Simulation summary

SnAg [R3̄m, rhombohedral] | PBE (remark: doubtful) | Fermi velocity averaged over the Fermi surface 12.11 10⁵ m/s